Computed values

Compound; Symmetry; System; Theory; Remark; Result
monoclinic YAl2InN4; C2/m, no. 12; -; DFT (PBEsol); -; low-frequency dielectric constant 31.0
hexagonal InGaO3; P61, no. 169; -; HSEsol; -; "E_onset (α = 10 μm⁻¹) 4.482 eV; R at 589 nm 7.716 %; RI at 589 nm 1.769; extinction coefficient k at 589 nm 0.000; RI at 193 nm 1.813; extinction coefficient k at 193 nm 0.493"
tetragonal La2VIr4Si3; P-4m2, no. 115; Ge(Si) (5-fold site), 1 out of 9; DFT (r2SCAN); doubtful; net magnetic moment of the simulation cell (spin only) 3.291 μB
NbW8; -; (100) film, around 10 angstroms thick, outermost tungsten swapped out for tantalum; DFT (r2SCAN); doubtful; DOS near EF (about ±0.2 eV) 0.707 states/eV per atom
tetragonal Ta2Ru(110) slab; P4/mmm, no. 123; t_film = 9.0 Å; AM05; doubtful: it includes the strain energy of another functional's geometry; surface energy per unit area 2.85 J/m²
tetragonal Zr2Au2AlGa; P-4m2, no. 115; -; DFT (r2SCAN); -; θD from elastic constants 305.5 K
HfZr2TiSe8; P3m1; Cl substituting for Se (site 7 of 8), 1 in 32; HSE06+D3(BJ); doubtful: it includes the strain energy of another functional's geometry; ΔE_sub -0.23 eV
hexagonal Ca3Sn; P63/mmc, no. 194; V(Sn)⁰, 24-atom simulation cell, Sn-rich chemical potentials; DFT (PBEsol); -; formation energy E_f 3.81 eV
orthorhombic Hf3NbCN2(010) slab; Imm2, no. 44; t_film = 6.8 Å; GAM; doubtful: it includes the strain energy of another functional's geometry; surface energy per unit area 1.27 J/m²
Co3Zn2Ge2; -; (0001) film, slab thickness of about 13 Å, indexed in the ordered cell, Zn atoms nearest the surface replaced with Hg; vdW-DF2; -; DOS near EF (about ±0.2 eV) 0.671 states/eV per atom
Cs2CdS2; Ibam; neutral Cd vacancy, 50-atom cell; DFT (PBEsol); -; "net magnetic moment of the simulation cell (spin only) 1.998 μB; maximum local spin moment 0.195 μB"
tetragonal V4SiSb2; I4/mcm, no. 140; -; GAM; -; DOS near EF (about ±0.4 eV) 0.918 states/eV per atom